Compound	Space group	Method	ω_log [meV]	London magnetic penetration depth of the defect-free crystal [nm]	Coherence length ξ of the defect-free superconductor [nm]	Fermi-surface variation of the superconducting energy gap Δ [%]	Electron–phonon coupling constant times mean square phonon energy [meV²]
YIr2Al	R-3m, #166	GGA-PBEsol	11.5	80	353	82	107